Cs7O (P-6m2) (r2SCAN structure) was studied in PBEsol + Boltzmann transport with a constant relaxation time (remark: the same calculation in r2SCAN missed its lab check on Hall coefficients for a constant mean free path), where its ordinary weak-field Hall coefficient at 295 K (negative if electron-like) (field along a) equals -22.9 ×10⁻¹⁰ m³/C, its ordinary weak-field Hall coefficient at 295 K (negative if electron-like) (field along c) equals -7.15 ×10⁻¹⁰ m³/C and its ordinary weak-field Hall coefficient at 295 K (negative if electron-like) (averaged over directions) equals -17.7 ×10⁻¹⁰ m³/C.
LuPd2Ge (Pnma) (r2SCAN structure, axes c < b < a) was studied in r2SCAN + Boltzmann transport with a constant mean free path (remark: this method missed its lab check; the bands' parts of the mean Hall coefficient nearly cancel, so unequal scattering could change even its sign), where its ordinary weak-field Hall coefficient at 295 K (negative if electron-like) (field along a) equals -2.08 ×10⁻¹⁰ m³/C, its ordinary weak-field Hall coefficient at 295 K (negative if electron-like) (field along b) equals -2.42 ×10⁻¹⁰ m³/C, its ordinary weak-field Hall coefficient at 295 K (negative if electron-like) (field along c) equals -10.8 ×10⁻¹⁰ m³/C and its ordinary weak-field Hall coefficient at 295 K (negative if electron-like) (averaged over directions) equals -5.11 ×10⁻¹⁰ m³/C.
Within r2SCAN + Boltzmann transport with electron-phonon scattering, beta-ZrSi (axes c < a < b) (remark: this method missed its lab check on Hall coefficients for a constant mean free path) is found to have an ordinary weak-field Hall coefficient at 295 K (negative if electron-like) (field along a) of -10.4 ×10⁻¹⁰ m³/C, an ordinary weak-field Hall coefficient at 295 K (negative if electron-like) (field along b) of 2.18 ×10⁻¹⁰ m³/C, an ordinary weak-field Hall coefficient at 295 K (negative if electron-like) (field along c) of -18.6 ×10⁻¹⁰ m³/C, an ordinary weak-field Hall coefficient at 295 K (negative if electron-like) (averaged over directions) of -8.93 ×10⁻¹⁰ m³/C and a phonon-limited Hall mobility at 295 K (from the means over directions) of 69 cm²/(V s).
CsCl-type PdIn was studied in r2SCAN + Boltzmann transport with electron-phonon scattering (remark: this method missed its lab check on Hall coefficients for a constant mean free path), where its ordinary weak-field Hall coefficient at 295 K (negative if electron-like) equals 0.687 ×10⁻¹⁰ m³/C and its phonon-limited Hall mobility at 295 K equals 6.7 cm²/(V s).
Within RPBE + Boltzmann transport with electron-phonon scattering, Heusler ScPd2In (remark: the same calculation in r2SCAN missed its lab check on Hall coefficients for a constant mean free path; the lattice has imaginary phonons at 295 K in one or more functionals) is found to have an ordinary weak-field Hall coefficient at 295 K (negative if electron-like) of 0.416 ×10⁻¹⁰ m³/C and a phonon-limited Hall mobility at 295 K of 2.3 cm²/(V s).
Within r2SCAN + SOC + Boltzmann transport with a constant relaxation time, Ga (Cmcm) (r2SCAN structure, axes a < c < b) (remark: the same calculation in r2SCAN missed its lab check on Hall coefficients for a constant mean free path; the lattice has imaginary phonons at 295 K in one or more functionals; the mean Hall coefficient's sign depends on the scattering that is assumed) is found to have an ordinary weak-field Hall coefficient at 295 K (negative if electron-like) (field along a) of 0.053 ×10⁻¹⁰ m³/C, an ordinary weak-field Hall coefficient at 295 K (negative if electron-like) (field along b) of 0.257 ×10⁻¹⁰ m³/C, an ordinary weak-field Hall coefficient at 295 K (negative if electron-like) (field along c) of 0.080 ×10⁻¹⁰ m³/C and an ordinary weak-field Hall coefficient at 295 K (negative if electron-like) (averaged over directions) of 0.130 ×10⁻¹⁰ m³/C.
Within HSE06 + Boltzmann transport with a constant relaxation time, Rh6Sn4B (P63/mmc) (r2SCAN structure) (remark: the same calculation in r2SCAN missed its lab check on Hall coefficients for a constant mean free path; a component's sign depends on the scattering that is assumed; so anisotropic that a polycrystal's value can lie far from the mean) is found to have an ordinary weak-field Hall coefficient at 295 K (negative if electron-like) (field along a) of 10.0 ×10⁻¹⁰ m³/C, an ordinary weak-field Hall coefficient at 295 K (negative if electron-like) (field along c) of -7.82 ×10⁻¹⁰ m³/C and an ordinary weak-field Hall coefficient at 295 K (negative if electron-like) (averaged over directions) of 4.08 ×10⁻¹⁰ m³/C.
Within r2SCAN + Boltzmann transport with a constant mean free path, Ru3Sn7 (Im-3m) (r2SCAN structure) (remark: this method missed its lab check) is found to have an ordinary weak-field Hall coefficient at 295 K (negative if electron-like) of 10.9 ×10⁻¹⁰ m³/C.